## amorphous Al2O3 with 7.2 OH per nm², reaction [C5H7O2]* + Mo(NtBu)2(NMe2)2 → NMe2* + [C5H7O2]Mo(NtBu)2(NMe2) (Mo(NtBu)2(NMe2)2 = bis(tert-butylimido)bis(dimethylamido)molybdenum) at a full inhibitor layer of acetylacetone (enol) (bound by Hacac + OH* → C5H7O2* + H2O; 3.6 per nm²), 1.11 nm² cell, gas at 10 Pa
transition-state theory on r2SCAN+rVV10 results
remark: not checked against measurements; a lower path may exist; crowded by its periodic images; from a constrained structure, not a true saddle; one patch of a glass that a learned potential made; the slab has a lower form; with estimated vibrations
log10 of the prefactor of the reaction from the adsorbed state in s⁻¹ (250 °C): 10.1
log10 of the rate constant of the reaction from the adsorbed state in s⁻¹ (250 °C): -48.5

## polar orthorhombic (Pca21) HfO2 with Si on 6.25% of the cation sites, (111) film at +2% biaxial strain, one quasi-random Hf30Si2O64 cell
LDA results
remark: not checked against measurements
mean static permittivity (at fixed strain): 26.4
static permittivity normal to the film (at fixed strain): 26.0
mean optical permittivity: 5.05
static permittivity along the long axis a (at fixed strain): 19.7
static permittivity along b (at fixed strain): 29.8
static permittivity along the polar axis c (at fixed strain): 29.9

## alpha-AlF3, Mg_Al, with the pure elements as reservoirs
rev-vdW-DF2 with HSE06 band edges results
remark: not checked against measurements
formation energy with Fermi level in mid gap: 1.68 eV
most stable charge with Fermi level in mid gap: -1 e

## polar orthorhombic (Pca21) HfO2 with Ca on 3.12% of the cation sites and compensating vacancies on 1.56% of the O sites, clamped to the polar phase's (111) plane at -3% biaxial strain, in its own lowest orientation, one quasi-random Hf31CaO63 cell
r2SCAN+rVV10 results
remark: not checked against measurements
shortest edge of the pseudocubic cell: 4.984 Å
middle edge of the pseudocubic cell: 5.006 Å
longest edge of the pseudocubic cell: 5.169 Å